Calculated properties

1. ReB2-type WB2 (P63/mmc): r2SCAN, intrinsic part, bands filled at 300 K spin Hall conductivity in r2SCAN -532 ħ/e S/cm, spin Hall conductivity in r2SCAN with the spin along its own flow 111 ħ/e S/cm
2. Pa2AlGe5 (P4/mmm): r2SCAN, intrinsic part, bands filled at 300 K spin Hall conductivity in r2SCAN -526 ħ/e S/cm, spin Hall conductivity in r2SCAN with the spin along its own flow 51 ħ/e S/cm
3. BaBi<sub>8</sub>O (P-3m1, No. 164): r2SCAN, intrinsic part, bands filled at 300 K spin Hall conductivity in r2SCAN 499 ħ/e S/cm, spin Hall conductivity in r2SCAN with the spin along its own flow 269 ħ/e S/cm
4. Ir<sub>3</sub>SbTe<sub>2</sub> (P-3m1, No. 164): r2SCAN, intrinsic part, bands filled at 300 K spin Hall conductivity in r2SCAN 882 ħ/e S/cm, spin Hall conductivity in r2SCAN with the spin along its own flow 239 ħ/e S/cm
5. TaBi7H2 (C2/m): r2SCAN, intrinsic part, bands filled at 300 K spin Hall conductivity in r2SCAN 610 ħ/e S/cm, spin Hall conductivity in r2SCAN with the spin along its own flow 234 ħ/e S/cm
6. BiPo<sub>2</sub>Te<sub>3</sub> (Cmcm, No. 63): r2SCAN, intrinsic part, bands filled at 300 K spin Hall conductivity in r2SCAN 356 ħ/e S/cm, spin Hall conductivity in r2SCAN with the spin along its own flow 271 ħ/e S/cm
7. Ta<sub>4</sub>MoReN<sub>4</sub> (P4/mmm, No. 123): r2SCAN, intrinsic part, bands filled at 300 K spin Hall conductivity in r2SCAN -74 ħ/e S/cm, spin Hall conductivity in r2SCAN with the spin along its own flow 168 ħ/e S/cm
8. TiWC<sub>2</sub> (P6<sub>3</sub>/mmc, No. 194): r2SCAN, intrinsic part, bands filled at 300 K spin Hall conductivity in r2SCAN -15 ħ/e S/cm
9. HgBiSb (Cm): r2SCAN, intrinsic part, bands filled at 300 K spin Hall conductivity in r2SCAN 280 ħ/e S/cm, spin Hall conductivity in r2SCAN with the spin along its own flow 279 ħ/e S/cm
10. Pt<sub>3</sub>Ge<sub>2</sub>Sb (P2<sub>1</sub>, No. 4): r2SCAN, intrinsic part, bands filled at 300 K spin Hall conductivity in r2SCAN 241 ħ/e S/cm, spin Hall conductivity in r2SCAN with the spin along its own flow 312 ħ/e S/cm
11. A15 Nb3Si (Pm-3n): r2SCAN, intrinsic part, bands filled at 300 K spin Hall conductivity in r2SCAN -814 ħ/e S/cm, spin Hall conductivity in r2SCAN with the spin along its own flow 0 ħ/e S/cm
12. Ta<sub>2</sub>Se (C2/m, No. 12): r2SCAN, intrinsic part, bands filled at 300 K spin Hall conductivity in r2SCAN -1070 ħ/e S/cm, spin Hall conductivity in r2SCAN with the spin along its own flow 447 ħ/e S/cm